DFT results

Q: What does PBEsol ΔSCF on HSE06 geometries give for a Ga atom (bonded to 3 N at 1.95 to 2.00 Å; 1.9 Å from the defect's centre; 0.9 Å into the GaN from the interface at the Ga face (0001) of GaN) at an N vacancy (charge 0; spin moment 1 μB; 1.6 Å into the GaN from the interface at the Ga face (0001) of GaN) in a stack of commensurately strained Al₀.₂₅Ga₀.₇₅N on (0001) GaN (remark: atoms' shifts narrowly missed their lab check; one small model of the interface; the alloy is an ordered stand-in)?
A: The initial-state part of the Ga 2p shift (relative to the same atom without the defect) is 0.34 eV and the final-state (screening) part of the Ga 2p shift (relative to the same atom without the defect) is -0.56 eV.

Q: What does LAK ΔSCF on r2SCAN geometries give for an In atom (with a share of the trapped electrons; neighbours O at 2.07, 2.26 and 2.28 Å; nearest metal In at 2.93 Å; 2.61 Å from the defect) at interstitial H (charge -1; as a hydroxyl; nearest metals In at 2.6 Å, In at 2.6 Å, In at 2.7 Å, Zn at 2.9 Å and In at 2.9 Å) in non-crystalline In-Zn oxide of metal composition In:Zn = 5:1 (remark: not checked against measurements; a learned potential made the glass; it may ionize in a larger cell; metals trap two of the electrons, and in HSE06 such forms are almost never as stable as charge +1; includes a lasting rearrangement of the glass; without the cell's charged background, about 0.2 eV higher per unit of positive charge)?
A: The core-level In 3d binding-energy shift (relative to its element's mean in the defect-free film) is -0.13 eV.

Q: What does transition-state theory on r2SCAN+rVV10 give for the reaction CH3* → CH2* + H* (decomposition of an adsorbed fragment; the group's H moves to a surface Si atom that is bonded to its site, and its C atom bonds to a surface Si atom that is bonded to its site) at neighbouring atoms of two dimers in one row (Si-CH3 and Si-H) on otherwise adsorbate-free Si(001)-(2×1) (2.36 nm² surface cell) (remark: this method missed its lab check on barriers; a state with two lone dangling bonds may have a lower, spin-polarized form)?
A: The log10 of the rate constant of crossing the barrier in s⁻¹ (400 °C) is -1.0, the log10 of the rate constant of crossing the barrier in s⁻¹ (600 °C) is 2.2, the log10 of the rate constant of crossing the barrier in s⁻¹ (800 °C) is 4.1 and the log10 of the rate constant of crossing the barrier in s⁻¹ (1000 °C) is 5.5.

Q: What does HSE06 give for La_Si near the SiO₂/Si₃N₄ interface (a-SiO₂ side, 1.8 Å from interface 2, local coordination 1 N + 3 O) (remark: one site in one model; this method missed its lab check)?
A: The isotropic N-14 hyperfine coupling of the atom with the most spin (charge state 0) is 24.3 MHz.

Task: estimate the RPBE on rescaled r2SCAN geometries result for F bound to the Mo vacancy in MoN in #62 (remark: not checked against measurements).
Answer: log10 of the vacancies per host atom needed to trap half of the F (100 °C) -28.8, log10 of the vacancies per host atom needed to trap half of the F (400 °C) -16.2 and log10 of the vacancies per host atom needed to trap half of the F (800 °C) -10.4

Q: What does RPBE give for Ni grain-boundary diffusion in the (101̄2)[12̄10] symmetric tilt GB of HCP Ru (remark: the same calculation in r2SCAN missed its lab check; may depend on the cell's width)?
A: The migration barrier of the Ni interstitial or interstitialcy (along [10-1-1]) is 2.26 eV.

Task: estimate the rev-vdW-DF2//r2SCAN+rVV10 result for CH4 adsorbed on 4H-SiC(000-1), with one H on each top C atom (coverage 1.02 per nm², intact) (remark: not checked against measurements).
Answer: adsorption energy (negative if bound) -0.11 eV

Task: estimate the r2SCAN-D4//ωB97X-D3(BJ) result for the gas-phase dissociative electron attachment e⁻ + Hf(NMe2)3(O2CH) → Hf(NMe2)3 + O2CH⁻ (remark: not checked against measurements).
Answer: thermochemical threshold energy at 0 K 2.39 eV